Calculated properties

| compound | system | functional | remark | result |
|---|---|---|---|---|
| SiHI2 adsorbed on Ru/Si-terminated CsCl-type RuSi(110) precovered with 5.1 I per nm² | 0.97 nm² cell | RPBE//rev-vdW-DF2 | the same calculation in rev-vdW-DF2 missed its lab check on clean surfaces | ΔEf (vs. HI(g), SiH4(g), H2(g)) -0.22 eV; change in adsorption energy relative to the clean surface (positive = weaker binding) 1.93 eV |
| SiHI2 adsorbed on Si-terminated PtSi(011) (axes b < a < c) carrying 6.3 preadsorbed Cl per nm² | simulation cell of 1.58 nm² in the surface plane | r2SCAN+rVV10//rev-vdW-DF2 | the same calculation in rev-vdW-DF2 missed its lab check on clean surfaces | ΔEf (vs. HI(g), SiH4(g), H2(g)) -1.45 eV; change in adsorption energy relative to the clean surface (positive = weaker binding) 1.41 eV |
| oxygen interstitial near the heterointerface of an amorphous Al2O3 film on amorphous InGaZn4O7 | 0.1 Å into the amorphous Al2O3 from interface 1, bonded to 2 O in charge +2 and to 2 Al + 3 Zn in charge -2, EF at the VBM of amorphous InGaZn4O7, vs. O2 molecules | HSE | one site in one model; not converged with the cell's size; its depth differs with its charge; not checked against measurements | formation energy, charge state +2 -0.86 eV |
| silicon monovacancy near the interface of HfSiO4 with the (001) face of silicon | interface 1, upper Si (001) face/HfSiO4, 8.6 Å on the Si side, 4 Si coordination at the site, EF = EV of Si, vs. Si | r²SCAN | one site in one model; the defect moves or rebonds away from this site; not converged with the cell's size; not checked against measurements | formation energy, charge state -1 4.36 eV |
| interstitial O near the interface of Hf0.5Zr0.5O2/SiO2 on Si(001) | 0.6 Å into the Si from interface 1, the upper (001) face of Si against SiO2, bonded to 2 Si at charge 0, bonded to 2 Si at charge -2, Fermi level at the VBM of Si, against O2 molecules | HISS | one site in one model; its rebonding leaves an atom further out short of a bond; not converged with the cell's size; its depth differs with its charge; not checked against measurements | formation energy, charge state -1 -2.54 eV; formation energy, charge state -2 -1.36 eV |
| ring-closed CCHCHCHCH adsorbed on the aluminum-terminated (10-11) face of Ni2Al3 | - | r2SCAN+rVV10//rev-vdW-DF2 | the same calculation in rev-vdW-DF2 missed its lab check | formation energy with CH4(g) and H2(g) as reference states 5.51 eV |
| SiH2I on δ-Ni2Si(100) in the b < a < c setting, Ni-terminated, precovered with Cl (5.7 nm⁻²) | simulation cell of 1.05 nm² in the surface plane | rev-vdW-DF2 | this method missed its lab check on clean surfaces | ΔEf (vs. SiH4(g), HI(g), H2(g)) -2.46 eV |
| SiICH3/C54-TiSi2(131) (Si/Ti-terminated, axis convention a < b < c) | - | RPBE//rev-vdW-DF2 | the same calculation in rev-vdW-DF2 missed its lab check | E_form using CH4, SiH4, HI and H2 gases as references -0.96 eV |
| interstitial O in amorphous In-Zn oxide (In:Zn = 2:1) | at a site where it rests at charge 0 as a peroxide ion, with O bonded to In at 2.26 Å, In at 2.31 Å, In at 2.34 Å, and O bonded to In at 2.22 Å, In at 2.33 Å, Zn at 2.47 Å, Fermi level at the conduction band minimum, against ½O2 | DD-PBE0 | a learned potential made the glass; not checked against measurements, and a related check on crystals missed; one site in one model; includes a lasting rearrangement of the glass | formation energy of the defect in the -2 charge state -1.36 eV |
| Hf(CH2)(CH3)Cp2 adsorbed on Hf/N-terminated HfN(100) | - | optB88-vdW//rev-vdW-DF2 | the same calculation in rev-vdW-DF2 missed its lab check | formation energy, ΔE_form, using solid Hf, CH4 gas and H2 gas as references 9.43 eV |
| Cp adsorbed on Si-terminated NiSi2(111) precovered with 7.8 O per nm² | simulation cell of 1.15 nm² in the surface plane | RPBE//rev-vdW-DF2 | the same calculation in rev-vdW-DF2 missed its lab check on clean surfaces; the layer has a lower arrangement that the search missed; the search may have missed a lower arrangement of the layer; may include a further rebuilding of the surface | formation energy with CH4(g) and H2(g) as reference states 6.89 eV; change in adsorption energy relative to the clean surface (positive = weaker binding) 0.37 eV |
| CH2(ads) on CH3-precovered Ru(0001) with a CH3 areal density of 5.9 × 10^14 cm⁻² | simulation cell of 1.02 nm² in the surface plane | RPBE//rev-vdW-DF2 | the same calculation in rev-vdW-DF2 missed its lab check on clean surfaces | formation energy with CH4(g) and H2(g) as reference states 1.23 eV; change in adsorption energy relative to the clean surface (positive = weaker binding) 0.29 eV |
| Ta(CH3O)4(NH3)(ads) on nitrogen-terminated ε-TaN(10-11) | - | r2SCAN+rVV10//rev-vdW-DF2 | the same calculation in rev-vdW-DF2 missed its lab check | E_f [Ta(s)/CH4(g)/H2O(g)/NH3(g)/H2(g) references] -3.76 eV |
| Ru(CH3C(CH2)CH3)Cl(CO)3 on Al/Ru-terminated RuAl(110) | - | r2SCAN+rVV10//rev-vdW-DF2 | the same calculation in rev-vdW-DF2 missed its lab check; a ligand is bound by another atom than usual; the slab's lower magnetic state isn't used | E_f [Ru(s)/CH4(g)/H2O(g)/HCl(g)/H2(g) references] 4.44 eV |
| CHNH adsorbed on the ZrAl3(110) surface, D0₂₃ structure, Al-terminated | - | r2SCAN+rVV10//rev-vdW-DF2 | the same calculation in rev-vdW-DF2 missed its lab check | ΔEf (vs. CH4(g), NH3(g), H2(g)) 1.16 eV |
| Zn_Al point defect close to the interface of amorphous Al2O3 on amorphous InGaZnO4 | 5.0 Å into the amorphous Al2O3 from interface 1, at a site bonded to 5 O, Fermi level at the VBM of amorphous InGaZnO4, against hcp Zn and fcc Al | r²SCAN | one site in one model; not converged with the cell's size; not checked against measurements | formation energy, charge state -1 6.92 eV |
| OH adsorbed on Mo(110) precovered with 12.5 CO per nm² | 1.12 nm² cell | RPBE//rev-vdW-DF2 | the same calculation in rev-vdW-DF2 missed its lab check on clean surfaces | formation energy with H2O(g) and H2(g) as reference states 0.14 eV; change in adsorption energy relative to the clean surface (positive = weaker binding) 1.02 eV |
| O vacancy near the Al2O3/Ga-terminated GaAs(001) interface | 5.9 Å into the amorphous Al2O3 from interface 2, the lower cation-terminated (001) face of GaAs against Al2O3, at a site bonded to 3 Al, Fermi level at the VBM of GaAs, against O2 molecules | HSE | one site in one model; includes a wider rearrangement of the stack; a lower structure may be missing; not checked against measurements | formation energy, charge state +2 3.02 eV |
| SiH3SiH2SiH2 on Si-terminated NbSi2(10-12) with 7.8 preadsorbed CH3 per nm² | simulation cell of 1.53 nm² in the surface plane | rev-vdW-DF2 | this method missed its lab check on clean surfaces; the surface itself rearranges; an adsorbed state may be short-lived; may include a further rebuilding of the surface | formation energy with SiH4(g) and H2(g) as reference states -0.06 eV; change in adsorption energy relative to the clean surface (positive = weaker binding) 1.64 eV |
| oxygen interstitial (O_i) in amorphous Ga-Zn oxide with Ga:Zn = 1:2 | at a site where it rests at charge 0 as a peroxide ion, with O bonded to Zn at 1.97 Å, Zn at 2.04 Å, Zn at 2.20 Å, and O bonded to Zn at 2.01 Å, Ga at 2.20 Å, Zn at 2.50 Å, Fermi level at the conduction band minimum, against ½O2 | HISS | a learned potential made the glass; not checked against measurements, and a related check on crystals missed; one site in one model | formation energy of the defect in the -2 charge state -2.67 eV |
| Al vacancy near the interface of pseudomorphic Al0.25Ga0.75N on GaN(0001) | 6.1 Å into the Al0.25Ga0.75N from interface 2, the N face, (000-1), of GaN against Al0.25Ga0.75N, at a site bonded to 4 N, Fermi level at the VBM of GaN, against fcc Al | r²SCAN | one site in one model; the defect moves or rebonds away from this site; not checked against measurements | formation energy, charge state +4 9.63 eV; formation energy, charge state +3 9.10 eV; formation energy, charge state +2 9.40 eV |
| interstitial H near the interface of amorphous HfO2 on monolayer WSe2 | 5.3 Å into the amorphous HfO2 from interface 1, bonded to 1 O at charge +1, bonded to 3 Hf at charge -1, Fermi level at the VBM of monolayer WSe2, against H2 molecules | HISS | one site in one model; not checked against measurements | formation energy, charge state 0 2.71 eV; formation energy, charge state -1 2.56 eV |
| Si on Ga's site near the interface of SiO2 on the polar faces of GaN | 3.3 Å into the GaN from interface 1, the Ga face, (0001), of GaN against SiO2, at a site bonded to 4 N, Fermi level at the VBM of GaN, against Si and α-Ga | HISS | one site in one model; a hybrid's energy for a metal is a doubtful reference; not checked against measurements | formation energy, charge state +1 -3.53 eV; formation energy, charge state 0 -0.11 eV; formation energy, charge state -1 4.06 eV |
| Ir(CH2CHCH)(CO)3 on the (100) surface of iridium | - | rev-vdW-DF2 | this method missed its lab check | formation energy relative to Ir(s), CH4(g), H2O(g) and H2(g) 4.77 eV |